DFT results

We ran PBE0-D3(BJ) on r²SCAN+rVV10 geometries on the reaction Si-O + HF → Si-F + H-O of one molecule with one Si-O bond in low-density amorphous SiO2 (attack at the Si of one SiO4 unit, 1.63 Å bond picked for low final-state energy, leaving O shared by 2 Si with a bridging angle of 160°) (remark: barely checked against measurements; the glass is a bond-switching model; probably about 0.2 eV too low, to judge by coupled cluster on molecules) and found that its transition state energy ETS (referenced to the free gas and pristine glass) is 0.68 eV and its energy barrier relative to the most stable pre-reaction complex at the bond is 1.06 eV.